{"compound": "Mg₂CuAu₄Sn", "space_group": "R-3m, No. 166", "method": "r2SCAN", "interband part of Im ε(ω) at a photon energy of 0.5 eV": 70, "interband part of Im ε(ω) at a photon energy of 0.75 eV": 55, "interband part of Im ε(ω) at a photon energy of 1 eV": 40, "interband part of Im ε(ω) at a photon energy of 1.25 eV": 33, "interband part of Im ε(ω) at a photon energy of 1.5 eV": 29, "interband part of Im ε(ω) at a photon energy of 2 eV": 22}
{"compound": "CaPd₆Sn₆", "space_group": "Immm, No. 71", "method": "r2SCAN", "interband part of Im ε(ω) at a photon energy of 0.5 eV": 79, "interband part of Im ε(ω) at a photon energy of 0.75 eV": 46, "interband part of Im ε(ω) at a photon energy of 1 eV": 33, "interband part of Im ε(ω) at a photon energy of 1.25 eV": 30, "interband part of Im ε(ω) at a photon energy of 1.5 eV": 28, "interband part of Im ε(ω) at a photon energy of 2 eV": 21}
{"compound": "Ca₂AgGa₂", "space_group": "C2/m, No. 12", "method": "r2SCAN", "interband part of Im ε(ω) at a photon energy of 0.5 eV": 65, "interband part of Im ε(ω) at a photon energy of 0.75 eV": 40, "interband part of Im ε(ω) at a photon energy of 1 eV": 31, "interband part of Im ε(ω) at a photon energy of 1.25 eV": 20, "interband part of Im ε(ω) at a photon energy of 1.5 eV": 21, "interband part of Im ε(ω) at a photon energy of 2 eV": 15}
{"compound": "MgMn₄S₈", "space_group": "F-43m, No. 216", "method": "r2SCAN", "interband part of Im ε(ω) at a photon energy of 3 eV": 7.2, "interband part of Im ε(ω) at a photon energy of 5 eV": 5.0}
{"compound": "SrPd₃As", "space_group": "P4/nmm, No. 129", "method": "r2SCAN", "interband part of Im ε(ω) at a photon energy of 0.5 eV": 36, "interband part of Im ε(ω) at a photon energy of 0.75 eV": 23, "interband part of Im ε(ω) at a photon energy of 1 eV": 24, "interband part of Im ε(ω) at a photon energy of 1.25 eV": 20, "interband part of Im ε(ω) at a photon energy of 1.5 eV": 23, "interband part of Im ε(ω) at a photon energy of 2 eV": 17}
{"compound": "Ba₃Al₅", "space_group": "P6₃/mmc, No. 194", "method": "r2SCAN", "interband part of Im ε(ω) at a photon energy of 3 eV": 15, "interband part of Im ε(ω) at a photon energy of 5 eV": 4.0}
{"compound": "Fe₂Co₃Ge", "space_group": "P-3m1, No. 164", "method": "r2SCAN", "interband part of Im ε(ω) at a photon energy of 0.5 eV": 15, "interband part of Im ε(ω) at a photon energy of 0.75 eV": 9.1, "interband part of Im ε(ω) at a photon energy of 1 eV": 12, "interband part of Im ε(ω) at a photon energy of 1.25 eV": 18, "interband part of Im ε(ω) at a photon energy of 1.5 eV": 23, "interband part of Im ε(ω) at a photon energy of 2 eV": 21}
{"compound": "Ag₂Au₄Ga", "space_group": "Cmmm, No. 65", "method": "r2SCAN", "interband part of Im ε(ω) at a photon energy of 3 eV": 7.5, "interband part of Im ε(ω) at a photon energy of 5 eV": 4.6}
{"compound": "ordered Pt₃Ga₀.₅Al₀.₅", "space_group": "P4/mmm, No. 123", "method": "r2SCAN", "interband part of Im ε(ω) at a photon energy of 0.5 eV": 18, "interband part of Im ε(ω) at a photon energy of 0.75 eV": 19, "interband part of Im ε(ω) at a photon energy of 1 eV": 24, "interband part of Im ε(ω) at a photon energy of 1.25 eV": 27, "interband part of Im ε(ω) at a photon energy of 1.5 eV": 26, "interband part of Im ε(ω) at a photon energy of 2 eV": 37}
{"compound": "Ba₂NiCuAs₂", "space_group": "P-6m2, No. 187", "method": "r2SCAN", "interband part of Im ε(ω) at a photon energy of 0.5 eV": 15, "interband part of Im ε(ω) at a photon energy of 0.75 eV": 29, "interband part of Im ε(ω) at a photon energy of 1 eV": 4.5, "interband part of Im ε(ω) at a photon energy of 1.25 eV": 5.1, "interband part of Im ε(ω) at a photon energy of 1.5 eV": 7.5, "interband part of Im ε(ω) at a photon energy of 2 eV": 7.9}
{"compound": "CaCoP", "space_group": "P4/nmm, No. 129", "method": "r2SCAN+rVV10", "interband part of Im ε(ω) at a photon energy of 3 eV": 5.9, "interband part of Im ε(ω) at a photon energy of 5 eV": 6.3}
{"compound": "Sr₂Pd₁₂P₇", "space_group": "P-3, No. 147", "method": "r2SCAN", "interband part of Im ε(ω) at a photon energy of 3 eV": 6.7, "interband part of Im ε(ω) at a photon energy of 5 eV": 6.8}
{"compound": "LaPtAgAl5", "space_group": "Imm2", "method": "r2SCAN", "interband part of Im ε(ω) at a photon energy of 0.5 eV": 44, "interband part of Im ε(ω) at a photon energy of 0.75 eV": 25, "interband part of Im ε(ω) at a photon energy of 1 eV": 26, "interband part of Im ε(ω) at a photon energy of 1.25 eV": 25, "interband part of Im ε(ω) at a photon energy of 1.5 eV": 28, "interband part of Im ε(ω) at a photon energy of 2 eV": 29}
{"compound": "BaLaNi2Ge4", "space_group": "Amm2", "method": "r2SCAN", "interband part of Im ε(ω) at a photon energy of 3 eV": 12, "interband part of Im ε(ω) at a photon energy of 5 eV": 8.8}
{"compound": "Ti6CuSe2", "space_group": "P-62m", "method": "r2SCAN", "interband part of Im ε(ω) at a photon energy of 0.5 eV": 61, "interband part of Im ε(ω) at a photon energy of 0.75 eV": 54, "interband part of Im ε(ω) at a photon energy of 1 eV": 44, "interband part of Im ε(ω) at a photon energy of 1.25 eV": 38, "interband part of Im ε(ω) at a photon energy of 1.5 eV": 28, "interband part of Im ε(ω) at a photon energy of 2 eV": 23}
{"compound": "Mg₂Pd₃Au₄", "space_group": "C2/m, No. 12", "method": "r2SCAN", "interband part of Im ε(ω) at a photon energy of 3 eV": 9.5, "interband part of Im ε(ω) at a photon energy of 5 eV": 5.1}
{"compound": "Ag₄PoSe", "space_group": "Amm2, No. 38", "method": "r2SCAN", "interband part of Im ε(ω) at a photon energy of 3 eV": 10, "interband part of Im ε(ω) at a photon energy of 5 eV": 10}
{"compound": "Ag7Al3", "space_group": "Pmm2", "method": "r2SCAN", "interband part of Im ε(ω) at a photon energy of 3 eV": 4.8, "interband part of Im ε(ω) at a photon energy of 5 eV": 3.6}
{"compound": "Ag₄Sn₃Te₈", "space_group": "R-3m, No. 166", "method": "r2SCAN+rVV10", "interband part of Im ε(ω) at a photon energy of 3 eV": 14, "interband part of Im ε(ω) at a photon energy of 5 eV": 8.0}
{"compound": "Sc₃ZrN₃", "space_group": "I-43m, No. 217", "method": "r2SCAN", "interband part of Im ε(ω) at a photon energy of 0.5 eV": 50, "interband part of Im ε(ω) at a photon energy of 0.75 eV": 28, "interband part of Im ε(ω) at a photon energy of 1 eV": 22, "interband part of Im ε(ω) at a photon energy of 1.25 eV": 19, "interband part of Im ε(ω) at a photon energy of 1.5 eV": 13, "interband part of Im ε(ω) at a photon energy of 2 eV": 8.3}
{"compound": "PaNiBN", "space_group": "P4/nmm", "method": "r2SCAN", "interband part of Im ε(ω) at a photon energy of 0.5 eV": 37, "interband part of Im ε(ω) at a photon energy of 0.75 eV": 42, "interband part of Im ε(ω) at a photon energy of 1 eV": 29, "interband part of Im ε(ω) at a photon energy of 1.25 eV": 28, "interband part of Im ε(ω) at a photon energy of 1.5 eV": 27, "interband part of Im ε(ω) at a photon energy of 2 eV": 17}
{"compound": "Sc₃NiPd₂Ga₃", "space_group": "P-62m, No. 189", "method": "r2SCAN", "interband part of Im ε(ω) at a photon energy of 3 eV": 13, "interband part of Im ε(ω) at a photon energy of 5 eV": 6.9}
{"compound": "Ba₂Au₇Ga₂", "space_group": "C2/m, No. 12", "method": "r2SCAN", "interband part of Im ε(ω) at a photon energy of 0.5 eV": 49, "interband part of Im ε(ω) at a photon energy of 0.75 eV": 38, "interband part of Im ε(ω) at a photon energy of 1 eV": 30, "interband part of Im ε(ω) at a photon energy of 1.25 eV": 24, "interband part of Im ε(ω) at a photon energy of 1.5 eV": 20, "interband part of Im ε(ω) at a photon energy of 2 eV": 16}
{"compound": "Sc4CoRhCu2", "space_group": "R-3m", "method": "r2SCAN", "interband part of Im ε(ω) at a photon energy of 0.5 eV": 67, "interband part of Im ε(ω) at a photon energy of 0.75 eV": 33, "interband part of Im ε(ω) at a photon energy of 1 eV": 24, "interband part of Im ε(ω) at a photon energy of 1.25 eV": 20, "interband part of Im ε(ω) at a photon energy of 1.5 eV": 15, "interband part of Im ε(ω) at a photon energy of 2 eV": 12}
{"compound": "TaNiZn", "space_group": "Pmma, No. 51", "method": "r2SCAN", "interband part of Im ε(ω) at a photon energy of 0.5 eV": 46, "interband part of Im ε(ω) at a photon energy of 0.75 eV": 41, "interband part of Im ε(ω) at a photon energy of 1 eV": 41, "interband part of Im ε(ω) at a photon energy of 1.25 eV": 31, "interband part of Im ε(ω) at a photon energy of 1.5 eV": 29, "interband part of Im ε(ω) at a photon energy of 2 eV": 25}
{"compound": "LaRh4Ge6", "space_group": "I-42m", "method": "r2SCAN", "interband part of Im ε(ω) at a photon energy of 3 eV": 19, "interband part of Im ε(ω) at a photon energy of 5 eV": 10}
{"compound": "ordered Zr₀.₅Ti₀.₅Ta", "space_group": "F-43m, No. 216", "method": "r2SCAN", "interband part of Im ε(ω) at a photon energy of 3 eV": 15, "interband part of Im ε(ω) at a photon energy of 5 eV": 12}
{"compound": "BaRh₂Ge₂", "space_group": "Fddd, No. 70", "method": "r2SCAN", "interband part of Im ε(ω) at a photon energy of 3 eV": 8.8, "interband part of Im ε(ω) at a photon energy of 5 eV": 6.4}
{"compound": "Sr₃Ag₇Ga₂", "space_group": "R-3m, No. 166", "method": "r2SCAN", "interband part of Im ε(ω) at a photon energy of 0.5 eV": 145, "interband part of Im ε(ω) at a photon energy of 0.75 eV": 61, "interband part of Im ε(ω) at a photon energy of 1 eV": 39, "interband part of Im ε(ω) at a photon energy of 1.25 eV": 26, "interband part of Im ε(ω) at a photon energy of 1.5 eV": 22, "interband part of Im ε(ω) at a photon energy of 2 eV": 10}
{"compound": "Sr₅Zn₄", "space_group": "C2/m, No. 12", "method": "r2SCAN", "interband part of Im ε(ω) at a photon energy of 3 eV": 3.4, "interband part of Im ε(ω) at a photon energy of 5 eV": 2.8}
{"compound": "CaMgNi4", "space_group": "F-43m", "method": "r2SCAN", "interband part of Im ε(ω) at a photon energy of 0.5 eV": 89, "interband part of Im ε(ω) at a photon energy of 0.75 eV": 63, "interband part of Im ε(ω) at a photon energy of 1 eV": 47, "interband part of Im ε(ω) at a photon energy of 1.25 eV": 33, "interband part of Im ε(ω) at a photon energy of 1.5 eV": 27, "interband part of Im ε(ω) at a photon energy of 2 eV": 16}
{"compound": "MgPd₅In₂", "space_group": "I4/mmm, No. 139", "method": "r2SCAN", "interband part of Im ε(ω) at a photon energy of 3 eV": 7.9, "interband part of Im ε(ω) at a photon energy of 5 eV": 5.7}